Relaxed structures from a DFT study of Ti(OiPr)4 adsorbed on Ge(100)-(2×1), with one OH and one H on each dimer, and every OH on the same side of the row

They can include metastable forms and reference structures, such as a clean host or a free molecule. Learned potentials proposed many of the starting structures, and made any amorphous part.

A slab (C12Ge112H76O12Ti), relaxed in r2SCAN+rVV10 with the first 64 atoms held:
213
Lattice="15.9997 0 0 0 15.9997 0 0 0 35" pbc="T T F"
H 0.801 2 5.005
H 3.195 2 5
H 4.801 2.001 5.005
H 7.194 2.001 5
H 8.801 2 5.005
H 11.194 2 5
H 12.801 2.001 5.005
H 15.194 2.001 5
H 0.803 6 5.005
H 3.202 6 5.012
H 4.803 6 5.005
H 7.202 6 5.012
H 8.803 6 5.005
H 11.202 6 5.012
H 12.803 6 5.005
H 15.202 6 5.012
H 0.801 9.999 5.005
H 3.195 9.999 5
H 4.801 10 5.005
H 7.194 10 5
H 8.801 9.999 5.005
H 11.194 9.999 5
H 12.801 10 5.005
H 15.194 10 5
H 0.803 14 5.005
H 3.202 13.999 5.012
H 4.803 14 5.005
H 7.202 13.999 5.012
H 8.803 14 5.005
H 11.202 13.999 5.012
H 12.803 14 5.005
H 15.202 13.999 5.012
Ge 2 2 5.94
Ge 6 2 5.94
Ge 10 2 5.94
Ge 14 2 5.94
Ge 2 6 5.94
Ge 6 6 5.94
Ge 10 6 5.94
Ge 14 6 5.94
Ge 2 10 5.94
Ge 6 10 5.94
Ge 10 10 5.94
Ge 14 10 5.94
Ge 2 14 5.94
Ge 6 14 5.94
Ge 10 14 5.94
Ge 14 14 5.94
Ge 2 0 7.354
Ge 6 0 7.354
Ge 10 0 7.354
Ge 14 0 7.354
Ge 2 4 7.354
Ge 6 4 7.354
Ge 10 4 7.354
Ge 14 4 7.354
Ge 2 8 7.354
Ge 6 8 7.354
Ge 10 8 7.354
Ge 14 8 7.354
Ge 2 12 7.354
Ge 6 12 7.354
Ge 10 12 7.354
Ge 14 12 7.354
Ge 0.003 0.034 8.76
Ge 3.998 0.03 8.761
Ge 8.003 0.029 8.763
Ge 11.996 0.029 8.766
Ge 0.002 3.972 8.763
Ge 3.998 3.971 8.761
Ge 8.004 3.969 8.762
Ge 11.997 3.968 8.766
Ge 0.002 8.03 8.76
Ge 3.998 8.028 8.76
Ge 8.001 8.028 8.761
Ge 11.999 8.03 8.762
Ge 0.005 11.974 8.761
Ge 3.994 11.97 8.759
Ge 8.007 11.97 8.759
Ge 11.993 11.978 8.765
Ge 0.005 6.002 10.093
Ge 4.002 6 10.093
Ge 8.006 5.998 10.095
Ge 12.004 6 10.094
Ge 0.015 14.006 10.091
Ge 3.985 14 10.09
Ge 8.025 13.998 10.093
Ge 11.981 14.005 10.108
Ge 0.003 10.001 10.247
Ge 3.992 9.999 10.247
Ge 8 9.999 10.248
Ge 11.996 10.002 10.249
Ge 0 2.001 10.255
Ge 3.992 1.999 10.253
Ge 8.012 1.999 10.257
Ge 11.989 1.996 10.264
Ge 6.006 13.96 11.414
Ge 14.006 13.984 11.431
Ge 2.005 5.994 11.465
Ge 6.003 5.985 11.46
Ge 10.006 5.99 11.466
Ge 14.006 5.991 11.462
Ge 2.001 14.01 11.492
Ge 9.995 14.017 11.52
Ge 1.997 1.999 11.724
Ge 6.003 2.006 11.691
Ge 9.996 1.986 11.75
Ge 13.996 1.999 11.707
Ge 1.998 10.008 11.712
Ge 5.993 9.995 11.694
Ge 9.996 10.011 11.709
Ge 14.002 10.002 11.696
Ge 6.014 15.87 12.918
Ge 1.999 4.104 13.022
Ge 6 4.096 13.018
Ge 10.003 4.104 13.031
Ge 14.003 4.1 13.017
Ge 2.003 7.901 13.008
Ge 6 7.896 12.996
Ge 10.002 7.904 12.999
Ge 14.006 7.903 12.999
Ge 1.993 12.105 13.031
Ge 6.002 12.091 12.993
Ge 10.001 12.098 13.042
Ge 14.005 12.103 12.986
Ge 13.986 15.877 12.965
Ge 1.989 15.912 13.067
Ge 9.999 15.905 13.124
Ge 8.007 7.246 14.244
Ge 12.01 7.25 14.243
Ge 4.059 15.228 14.208
Ge 4.001 4.722 14.283
Ge 7.996 4.736 14.276
Ge 12.009 4.741 14.279
Ge 15.998 4.725 14.285
Ge 0.008 7.238 14.252
Ge 4.012 7.236 14.25
Ge 4.011 12.717 14.27
Ge 7.98 12.684 14.296
Ge 12.024 12.705 14.274
Ge 15.985 12.724 14.282
Ge 7.939 15.189 14.269
Ge 12.049 15.229 14.313
Ge 15.956 15.238 14.267
H 4.006 4.209 15.732
H 7.977 4.242 15.728
H 15.997 4.211 15.734
H 12.037 4.252 15.733
H 7.9 12.132 15.722
H 12.104 12.083 15.67
H 4.037 12.223 15.726
H 15.966 12.193 15.724
O 4.458 15.942 15.827
O 0.147 7.929 15.909
O 4.17 7.928 15.906
O 8.144 7.932 15.904
O 12.144 7.935 15.904
O 12.346 15.907 15.931
O 15.928 15.913 15.931
O 7.679 15.838 15.958
H 6.729 15.931 16.137
H 10.22 2.728 16.217
H 15.015 15.985 16.242
H 7.285 7.956 16.342
H 11.283 7.96 16.339
H 11.507 0.199 16.368
H 3.322 7.939 16.363
H 15.291 7.949 16.353
H 3.738 15.877 16.464
H 10.101 12.119 16.789
O 10.039 0.86 17.006
C 10.167 2.26 17.213
O 9.394 13.972 17.184
H 12.319 2.173 17.415
H 8.031 2.548 17.416
H 12.004 13.658 17.387
C 10.04 12.795 17.654
H 5.694 14.825 17.832
C 8.952 2.807 17.944
Ti 8.962 15.598 17.873
C 11.454 2.538 17.972
H 9.008 3.894 18.026
H 5.137 1.24 18.085
H 11.578 3.609 18.145
C 11.444 13.105 18.143
H 8.186 11.927 18.343
H 11.98 12.18 18.369
O 7.302 15.841 18.591
C 9.188 12.131 18.723
C 5.985 15.366 18.747
C 5.057 0.557 18.932
H 11.423 2.026 18.937
H 4.018 0.23 19.024
H 8.902 2.392 18.954
H 9.637 11.188 19.042
H 11.401 13.721 19.041
O 9.825 15.589 19.476
H 9.107 12.786 19.594
H 5.326 1.098 19.841
H 6.598 13.567 19.776
C 5.911 14.402 19.921
H 4.9 14.002 20.027
H 8.125 1.154 20.8
H 6.178 14.917 20.846
C 9.461 15.463 20.838
H 8.631 14.745 20.915
H 9.787 1.544 21.293
H 10.955 13.951 21.254
C 8.986 0.805 21.372
H 11.497 15.614 21.52
C 10.651 14.932 21.621
H 8.696 0.72 22.421
H 10.402 14.839 22.68

A slab (C12Ge112H76O12Ti), relaxed in r2SCAN+rVV10 with the first 64 atoms held:
213
Lattice="15.9997 0 0 0 15.9997 0 0 0 35" pbc="T T F"
H 0.801 2 5.005
H 3.195 2 5
H 4.801 2.001 5.005
H 7.194 2.001 5
H 8.801 2 5.005
H 11.194 2 5
H 12.801 2.001 5.005
H 15.194 2.001 5
H 0.803 6 5.005
H 3.202 6 5.012
H 4.803 6 5.005
H 7.202 6 5.012
H 8.803 6 5.005
H 11.202 6 5.012
H 12.803 6 5.005
H 15.202 6 5.012
H 0.801 9.999 5.005
H 3.195 9.999 5
H 4.801 10 5.005
H 7.194 10 5
H 8.801 9.999 5.005
H 11.194 9.999 5
H 12.801 10 5.005
H 15.194 10 5
H 0.803 14 5.005
H 3.202 13.999 5.012
H 4.803 14 5.005
H 7.202 13.999 5.012
H 8.803 14 5.005
H 11.202 13.999 5.012
H 12.803 14 5.005
H 15.202 13.999 5.012
Ge 2 2 5.94
Ge 6 2 5.94
Ge 10 2 5.94
Ge 14 2 5.94
Ge 2 6 5.94
Ge 6 6 5.94
Ge 10 6 5.94
Ge 14 6 5.94
Ge 2 10 5.94
Ge 6 10 5.94
Ge 10 10 5.94
Ge 14 10 5.94
Ge 2 14 5.94
Ge 6 14 5.94
Ge 10 14 5.94
Ge 14 14 5.94
Ge 2 0 7.354
Ge 6 0 7.354
Ge 10 0 7.354
Ge 14 0 7.354
Ge 2 4 7.354
Ge 6 4 7.354
Ge 10 4 7.354
Ge 14 4 7.354
Ge 2 8 7.354
Ge 6 8 7.354
Ge 10 8 7.354
Ge 14 8 7.354
Ge 2 12 7.354
Ge 6 12 7.354
Ge 10 12 7.354
Ge 14 12 7.354
Ge -0.001 0.028 8.763
Ge 4 0.031 8.763
Ge 8 0.031 8.761
Ge 12.001 0.028 8.761
Ge 4.007 3.971 8.764
Ge 7.994 3.976 8.762
Ge 12.006 3.968 8.76
Ge 15.994 3.968 8.76
Ge -0.001 8.031 8.763
Ge 4.002 8.031 8.763
Ge 7.998 8.03 8.764
Ge 12.002 8.028 8.761
Ge -0.001 11.974 8.762
Ge 4.001 11.977 8.765
Ge 7.999 11.969 8.76
Ge 12.001 11.971 8.759
Ge 4.025 6.003 10.098
Ge 7.981 6.004 10.102
Ge 12.021 5.997 10.091
Ge 15.983 5.998 10.09
Ge 0.009 14 10.099
Ge 3.994 14.005 10.101
Ge 8.007 13.998 10.088
Ge 11.997 13.998 10.092
Ge 7.998 2.004 10.248
Ge 12.006 10 10.249
Ge 0 1.999 10.253
Ge 3.998 1.999 10.256
Ge 11.998 1.999 10.252
Ge 4.007 10.003 10.253
Ge 7.987 10 10.256
Ge 15.992 10.004 10.254
Ge 2.002 5.958 11.416
Ge 10.006 5.959 11.422
Ge 6.007 13.997 11.447
Ge 6.002 6.026 11.522
Ge 14.003 6.012 11.501
Ge 1.999 14.009 11.488
Ge 10.002 13.992 11.469
Ge 14.001 13.981 11.452
Ge 1.995 1.985 11.716
Ge 6.004 2.007 11.707
Ge 9.996 1.993 11.708
Ge 13.998 2.006 11.708
Ge 2.001 10.022 11.694
Ge 5.993 9.997 11.739
Ge 9.999 10.009 11.687
Ge 13.997 9.995 11.727
Ge 2.004 7.879 12.904
Ge 10.013 7.877 12.914
Ge 2.003 4.092 13.004
Ge 5.998 4.1 13.036
Ge 10.003 4.093 13.009
Ge 13.996 4.101 13.032
Ge 2.007 12.109 13.034
Ge 5.995 12.115 13.011
Ge 9.998 12.095 13.018
Ge 14 12.101 13.021
Ge 6.01 15.896 12.982
Ge 9.99 15.896 13.021
Ge 13.999 15.889 12.98
Ge 5.994 7.926 13.124
Ge 13.997 7.914 13.083
Ge 2.002 15.904 13.058
Ge 0.07 7.225 14.228
Ge 8.085 7.225 14.246
Ge 12.013 15.236 14.241
Ge 0.011 4.716 14.276
Ge 3.988 4.712 14.288
Ge 8.01 4.715 14.284
Ge 11.99 4.725 14.286
Ge 3.921 7.221 14.265
Ge 11.95 7.238 14.263
Ge 7.996 12.716 14.275
Ge 11.996 12.723 14.282
Ge 15.998 12.724 14.288
Ge 4.01 12.75 14.294
Ge 7.994 15.23 14.269
Ge 15.975 15.237 14.273
Ge 4.038 15.273 14.277
H 0.029 4.219 15.732
H 3.966 4.198 15.735
H 8.033 4.212 15.737
H 11.976 4.202 15.731
H 4.024 12.189 15.723
H 7.997 12.165 15.708
H 11.995 12.215 15.734
H 15.99 12.203 15.736
O 4.173 0.069 15.86
O 0.471 7.908 15.863
O 3.682 7.867 15.932
O 8.546 7.885 15.87
O 11.84 7.914 15.922
O 8.1 15.894 15.928
O 12.197 15.921 15.902
O 15.921 15.872 15.956
H 2.729 7.925 16.103
H 15.003 0.008 16.225
H 10.906 7.984 16.17
H 11.345 15.988 16.349
H 6.526 10.226 16.381
H 15.77 7.763 16.507
H 7.824 7.866 16.507
H 7.464 15.438 16.507
H 4.207 15.409 16.584
H 5.829 8.639 16.771
H 2.175 14.231 16.772
H 4.135 10.372 17.022
C 6.122 9.606 17.184
H 8.922 13.838 17.297
O 3.978 14.119 17.715
C 4.895 10.249 17.804
H 2.385 11.967 17.765
O 6.947 13.935 17.772
C 2.55 14.124 17.802
H 6.898 9.47 17.942
H 2.486 0.246 18.161
H 8.223 11.617 18.154
C 8.305 13.776 18.203
O 5.231 11.538 18.285
H 0.961 12.804 18.404
C 2.051 12.81 18.373
Ti 5.393 13.291 18.517
H 4.038 8.432 18.551
C 2.106 15.327 18.609
H 1.017 15.385 18.626
H 8.53 15.878 18.636
C 8.515 12.413 18.84
C 4.315 9.416 18.931
H 9.566 12.277 19.101
C 8.674 14.918 19.132
H 3.427 9.895 19.346
H 2.425 12.675 19.393
H 9.72 14.838 19.437
H 2.48 15.247 19.633
H 5.051 9.294 19.729
H 7.922 12.321 19.755
H 8.047 14.888 20.027
O 5.383 13.649 20.27
H 4.262 11.426 21.208
H 5.998 11.368 21.537
C 5.155 13.347 21.631
C 5.058 11.845 21.825
H 4.197 13.81 21.908
H 7.223 13.514 22.21
H 6.326 15.041 22.278
C 6.263 13.968 22.464
H 4.852 11.605 22.87
H 6.077 13.809 23.528

A slab (C12Ge112H76O12Ti), relaxed in r2SCAN+rVV10 with the first 64 atoms held:
213
Lattice="15.9997 0 0 0 15.9997 0 0 0 35" pbc="T T F"
H 0.801 2 5.005
H 3.195 2 5
H 4.801 2.001 5.005
H 7.194 2.001 5
H 8.801 2 5.005
H 11.194 2 5
H 12.801 2.001 5.005
H 15.194 2.001 5
H 0.803 6 5.005
H 3.202 6 5.012
H 4.803 6 5.005
H 7.202 6 5.012
H 8.803 6 5.005
H 11.202 6 5.012
H 12.803 6 5.005
H 15.202 6 5.012
H 0.801 9.999 5.005
H 3.195 9.999 5
H 4.801 10 5.005
H 7.194 10 5
H 8.801 9.999 5.005
H 11.194 9.999 5
H 12.801 10 5.005
H 15.194 10 5
H 0.803 14 5.005
H 3.202 13.999 5.012
H 4.803 14 5.005
H 7.202 13.999 5.012
H 8.803 14 5.005
H 11.202 13.999 5.012
H 12.803 14 5.005
H 15.202 13.999 5.012
Ge 2 2 5.94
Ge 6 2 5.94
Ge 10 2 5.94
Ge 14 2 5.94
Ge 2 6 5.94
Ge 6 6 5.94
Ge 10 6 5.94
Ge 14 6 5.94
Ge 2 10 5.94
Ge 6 10 5.94
Ge 10 10 5.94
Ge 14 10 5.94
Ge 2 14 5.94
Ge 6 14 5.94
Ge 10 14 5.94
Ge 14 14 5.94
Ge 2 0 7.354
Ge 6 0 7.354
Ge 10 0 7.354
Ge 14 0 7.354
Ge 2 4 7.354
Ge 6 4 7.354
Ge 10 4 7.354
Ge 14 4 7.354
Ge 2 8 7.354
Ge 6 8 7.354
Ge 10 8 7.354
Ge 14 8 7.354
Ge 2 12 7.354
Ge 6 12 7.354
Ge 10 12 7.354
Ge 14 12 7.354
Ge 0.002 0.031 8.761
Ge 3.998 0.033 8.76
Ge 8.003 0.029 8.764
Ge 11.997 0.028 8.764
Ge 0.002 3.972 8.762
Ge 4 3.97 8.763
Ge 8.002 3.968 8.764
Ge 11.998 3.969 8.763
Ge 0.001 8.03 8.761
Ge 3.998 8.029 8.759
Ge 8.001 8.031 8.761
Ge 11.999 8.029 8.761
Ge 0.005 11.971 8.759
Ge 3.996 11.975 8.762
Ge 8.004 11.977 8.765
Ge 11.995 11.971 8.761
Ge 0.004 6.002 10.093
Ge 4.004 6.001 10.094
Ge 8.001 6 10.092
Ge 12.006 5.999 10.094
Ge 0.016 13.999 10.089
Ge 3.988 14.007 10.094
Ge 8.02 14.005 10.106
Ge 11.989 13.998 10.096
Ge -0.001 10 10.249
Ge 3.992 9.999 10.245
Ge 8 10.003 10.249
Ge 11.999 10 10.25
Ge 0.004 2 10.252
Ge 3.996 1.999 10.258
Ge 8.005 1.996 10.26
Ge 11.991 1.998 10.257
Ge 5.998 13.99 11.437
Ge 14.006 13.971 11.428
Ge 2.005 5.99 11.462
Ge 6.004 5.992 11.466
Ge 10.003 5.989 11.458
Ge 14.007 5.993 11.465
Ge 2 14.006 11.489
Ge 10.011 14.008 11.508
Ge 1.998 1.995 11.724
Ge 6.001 2.002 11.709
Ge 9.998 1.987 11.736
Ge 13.999 2 11.697
Ge 1.996 10.007 11.709
Ge 5.992 9.997 11.694
Ge 10 10.011 11.708
Ge 13.999 10.002 11.705
Ge 13.997 15.875 12.942
Ge 2.001 4.102 13.021
Ge 5.998 4.1 13.022
Ge 9.999 4.101 13.02
Ge 14.004 4.096 13.014
Ge 2.003 7.898 12.999
Ge 6 7.902 13.006
Ge 10.002 7.9 12.99
Ge 14.004 7.902 13.009
Ge 1.994 12.101 13.03
Ge 5.993 12.098 12.981
Ge 10.009 12.097 13.044
Ge 13.997 12.102 13.003
Ge 6.008 15.885 12.983
Ge 1.994 15.905 13.061
Ge 10.025 15.902 13.095
Ge 8.014 7.246 14.245
Ge 12.002 7.243 14.243
Ge -0.001 4.722 14.283
Ge 3.999 4.726 14.285
Ge 7.998 4.734 14.278
Ge 12.005 4.734 14.265
Ge 0.014 7.235 14.251
Ge 4.005 7.239 14.252
Ge 4.009 12.71 14.274
Ge 7.977 12.687 14.269
Ge 12.018 12.723 14.295
Ge 15.986 12.725 14.281
Ge 4.035 15.222 14.255
Ge 7.987 15.189 14.252
Ge 12.073 15.24 14.302
Ge 15.957 15.239 14.257
H 4.002 4.211 15.734
H 7.993 4.229 15.729
H 12.021 4.235 15.715
H 15.997 4.208 15.731
H 7.871 12.128 15.686
H 12.081 12.143 15.711
H 4.035 12.196 15.724
H 15.974 12.203 15.727
O 0.182 7.925 15.907
O 4.134 7.928 15.911
O 8.177 7.937 15.903
O 12.098 7.919 15.911
O 4.284 15.892 15.914
O 7.937 15.85 15.946
O 12.434 15.938 15.903
O 15.899 15.919 15.919
H 10.072 2.464 16.24
H 14.977 15.995 16.204
H 3.272 7.954 16.343
H 11.222 7.965 16.312
H 7.053 15.784 16.341
H 11.62 0.154 16.418
H 15.337 7.934 16.372
H 7.324 7.971 16.353
H 3.475 15.863 16.438
H 9.872 11.784 16.737
O 9.609 13.752 17.138
O 10.217 0.702 17.258
C 10.127 2.12 17.286
H 12.276 2.338 17.411
H 7.976 2.173 17.53
C 9.804 12.429 17.625
H 11.928 12.762 17.846
C 11.382 2.686 17.931
H 11.367 3.777 17.905
H 7.683 12.091 17.898
Ti 9.142 15.335 17.922
C 8.87 2.565 18.016
H 8.805 3.654 18.04
H 5.033 14.463 18.165
C 11.102 12.324 18.408
O 7.394 15.525 18.419
C 8.612 11.99 18.461
H 11.335 11.276 18.612
H 8.722 10.948 18.768
H 12.306 15.994 18.825
H 8.892 2.203 19.05
H 11.44 2.367 18.974
C 5.418 14.429 19.185
H 5.861 0.525 19.282
H 5.921 13.471 19.336
H 8.542 12.61 19.359
H 11.01 12.855 19.357
C 6.395 15.571 19.416
O 9.904 15.18 19.548
H 12.557 14.542 19.806
C 12.266 15.593 19.838
H 4.577 14.492 19.88
C 10.868 15.738 20.42
H 12.989 0.132 20.455
H 10.638 0.809 20.528
C 6.998 15.539 20.809
H 7.701 0.363 20.946
H 7.538 14.604 20.967
H 6.211 15.623 21.561
H 10.949 14.003 21.692
C 10.745 15.073 21.781
H 9.742 15.201 22.187
H 11.463 15.503 22.483

A slab (C12Ge112H76O12Ti), relaxed in r2SCAN+rVV10 with the first 64 atoms held:
213
Lattice="15.9997 0 0 0 15.9997 0 0 0 35" pbc="T T F"
H 0.801 2 5.005
H 3.195 2 5
H 4.801 2.001 5.005
H 7.194 2.001 5
H 8.801 2 5.005
H 11.194 2 5
H 12.801 2.001 5.005
H 15.194 2.001 5
H 0.803 6 5.005
H 3.202 6 5.012
H 4.803 6 5.005
H 7.202 6 5.012
H 8.803 6 5.005
H 11.202 6 5.012
H 12.803 6 5.005
H 15.202 6 5.012
H 0.801 9.999 5.005
H 3.195 9.999 5
H 4.801 10 5.005
H 7.194 10 5
H 8.801 9.999 5.005
H 11.194 9.999 5
H 12.801 10 5.005
H 15.194 10 5
H 0.803 14 5.005
H 3.202 13.999 5.012
H 4.803 14 5.005
H 7.202 13.999 5.012
H 8.803 14 5.005
H 11.202 13.999 5.012
H 12.803 14 5.005
H 15.202 13.999 5.012
Ge 2 2 5.94
Ge 6 2 5.94
Ge 10 2 5.94
Ge 14 2 5.94
Ge 2 6 5.94
Ge 6 6 5.94
Ge 10 6 5.94
Ge 14 6 5.94
Ge 2 10 5.94
Ge 6 10 5.94
Ge 10 10 5.94
Ge 14 10 5.94
Ge 2 14 5.94
Ge 6 14 5.94
Ge 10 14 5.94
Ge 14 14 5.94
Ge 2 0 7.354
Ge 6 0 7.354
Ge 10 0 7.354
Ge 14 0 7.354
Ge 2 4 7.354
Ge 6 4 7.354
Ge 10 4 7.354
Ge 14 4 7.354
Ge 2 8 7.354
Ge 6 8 7.354
Ge 10 8 7.354
Ge 14 8 7.354
Ge 2 12 7.354
Ge 6 12 7.354
Ge 10 12 7.354
Ge 14 12 7.354
Ge 0.001 0.033 8.759
Ge 4 0.03 8.762
Ge 8 0.029 8.766
Ge 11.999 0.029 8.762
Ge 4.005 3.971 8.762
Ge 7.996 3.966 8.764
Ge 12.004 3.969 8.761
Ge 15.995 3.974 8.763
Ge 0 8.025 8.761
Ge 4.002 8.03 8.763
Ge 7.999 8.03 8.762
Ge 12 8.03 8.762
Ge 4.003 11.971 8.76
Ge 7.998 11.98 8.767
Ge 12.001 11.974 8.761
Ge 15.998 11.966 8.757
Ge 4.014 6.001 10.096
Ge 7.99 5.998 10.091
Ge 12.015 5.999 10.092
Ge 15.99 6.001 10.102
Ge 0.003 13.998 10.079
Ge 4.006 13.999 10.091
Ge 8.004 14.007 10.112
Ge 11.996 14.001 10.096
Ge 7.991 10.003 10.249
Ge 12.002 10.001 10.249
Ge 15.995 9.994 10.246
Ge 4.003 2 10.254
Ge 7.998 1.996 10.262
Ge 11.995 2 10.254
Ge 15.995 2.003 10.251
Ge 4.005 10.001 10.253
Ge 2.005 5.973 11.446
Ge 10.003 5.966 11.433
Ge 2 13.978 11.447
Ge 14.008 13.996 11.445
Ge 6.005 6.007 11.49
Ge 13.998 6.009 11.496
Ge 5.995 14.008 11.475
Ge 10.008 14.002 11.486
Ge 1.998 1.998 11.702
Ge 5.996 1.996 11.724
Ge 10.001 1.984 11.721
Ge 13.995 2.004 11.71
Ge 1.997 10.003 11.696
Ge 6 10.006 11.724
Ge 9.994 10.013 11.693
Ge 14.001 9.994 11.712
Ge 10.005 7.885 12.934
Ge 2.003 4.093 13.017
Ge 5.998 4.101 13.03
Ge 10.002 4.093 13.012
Ge 13.994 4.101 13.031
Ge 2.008 7.887 12.961
Ge 1.999 12.095 13.014
Ge 6.004 12.112 13.022
Ge 9.997 12.096 13.028
Ge 14.008 12.102 12.989
Ge 1.997 15.885 12.978
Ge 5.998 15.898 13.039
Ge 13.998 15.893 12.994
Ge 6.002 7.913 13.056
Ge 13.995 7.914 13.068
Ge 10.012 15.895 13.053
Ge 0.045 7.229 14.248
Ge 8.054 7.23 14.233
Ge 0.007 15.233 14.232
Ge 0.004 4.717 14.282
Ge 3.996 4.724 14.289
Ge 8.006 4.718 14.282
Ge 11.99 4.727 14.288
Ge 3.978 7.238 14.263
Ge 11.955 7.243 14.26
Ge 3.995 12.722 14.278
Ge 8.001 12.72 14.301
Ge 12.017 12.704 14.257
Ge 15.995 12.722 14.269
Ge 3.976 15.235 14.261
Ge 8.002 15.248 14.295
Ge 12.04 15.202 14.278
H 0.015 4.212 15.735
H 3.987 4.207 15.737
H 8.021 4.219 15.736
H 11.978 4.21 15.737
H 7.996 12.132 15.717
H 3.981 12.197 15.724
H 12.084 12.203 15.702
H 15.988 12.207 15.718
O 8.011 0.015 15.903
O 0.332 7.911 15.898
O 3.975 7.923 15.927
O 8.38 7.926 15.875
O 11.848 7.93 15.925
O 12.307 15.781 15.949
O 0.15 15.922 15.892
O 3.932 15.884 15.939
H 3.017 0.01 16.218
H 10.915 7.971 16.18
H 3.068 7.988 16.253
H 15.29 15.931 16.329
H 7.626 7.83 16.467
H 15.558 7.823 16.465
H 10.567 10.596 16.51
H 7.906 15.338 16.602
H 11.652 15.413 16.575
H 5.971 13.816 16.723
H 10.127 1.107 17.323
O 10.16 12.31 17.513
C 10.476 10.926 17.555
H 6.544 11.594 17.615
H 8.422 10.275 17.673
O 7.722 14.002 17.744
H 12.582 11.336 17.787
C 6.322 13.736 17.764
O 10.403 15.189 17.939
H 12.43 0.855 18.234
H 12.109 9.684 18.209
C 9.354 10.152 18.224
H 5.812 15.788 18.185
C 10.288 0.582 18.272
H 9.592 9.086 18.253
C 11.807 10.732 18.258
H 4.998 12.12 18.293
C 6.069 12.329 18.267
Ti 9.413 13.705 18.354
H 4.542 14.632 18.57
C 5.62 14.795 18.592
H 8.169 0.501 18.716
C 11.591 1.04 18.903
H 11.548 2.11 19.115
C 9.098 0.832 19.181
H 9.215 10.508 19.248
H 11.722 11.031 19.306
H 6.471 12.215 19.277
H 9.007 1.899 19.393
H 5.967 14.75 19.627
H 11.761 0.506 19.842
H 9.23 0.306 20.131
O 9.361 13.418 20.107
C 9.348 13.486 21.516
H 7.645 14.814 21.553
H 10.803 11.904 21.706
H 7.237 13.096 21.69
H 9.118 11.364 21.797
H 10.056 14.272 21.812
C 7.954 13.864 21.988
C 9.812 12.157 22.084
H 7.931 13.955 23.075
H 9.856 12.201 23.173
